Compound & Symmetry & Theory & Magnetic moment per atom [μB/atom] \\
\hline
LaY2TaO7 & Cmcm & r2SCAN+rVV10 & 0.00 \\
CsAuCl₄ & C2/c, No. 15 & rev-vdW-DF2 & 0.00 \\
Ba₃CeSe₇ & Imm2, No. 44 & r2SCAN+rVV10 & 0.00 \\
Pd₂Cu₅Ga & Pbam, No. 55 & r²SCAN & 0.00 \\
BaSnO₂ & P2₁/c, No. 14 & HSE & 0.00 \\
PdPtTe₃ & R-3m, No. 166 & r²SCAN & 0.00 \\
Cu₂CdSiTe₂S₂ & C2, No. 5 & r2SCAN+rVV10 & 0.00 \\
MgTaN₂ & I4₁/amd, No. 141 & r²SCAN & 0.00 \\
CaO & - & r²SCAN & 0.00 \\
layered Li₂MnO₃ & C2/m, No. 12 & r2SCAN+rVV10 & 0.00 \\
Sc₂Si & Pnma, No. 62 & GGA-PBEsol & 0.00 \\
MgHg₄S₅ & I-4, No. 82 & r2SCAN+rVV10 & 0.00 \\